DFT results

Within rev-vdW-DF2, the surface reaction RhH(CO)2* + H* ⟶ Rh(CO)2* + H2* on the Al/Rh-terminated RhAl(110) slab is found to have a length of the breaking Rh-H bond in the transition state of 2.83 Å, a forming H–H bond length in the transition state of 0.77 Å, a ν‡ (magnitude of the imaginary frequency, fixed slab) of 460 cm⁻¹, a total net Bader charge of the adsorbed species in the TS geometry of -0.43 e and a ZPE(TS) − ZPE(reactant state) of -0.01 eV.